Compound & Symmetry & Theory & Formation enthalpy [eV atom⁻¹] \\
\hline
orthorhombic ThZr2N4 & #63 & DFT (r2SCAN) & -1.85 \\